Calculated properties

With DFT-r2SCAN, we obtain for half-Heusler YNiBi a mass per unit volume of 8.83 g/cm^3, a decomposition energy (negative if stable) of -3 meV atom⁻¹ and a cohesive energy of 4.44 eV per atom.
Calculations on Ba₄B₂ON₄ (Cmce) with DFT-r2SCAN yield a mass per unit volume of 5.06 g/cm^3, a decomposition energy (negative if stable) of -2 meV atom⁻¹ and a cohesive energy of 5.37 eV per atom. Measurements on Ba4B2ON4 (orthorhombic) find a density of 5.081 g/cm³ (calculated from X-ray cell).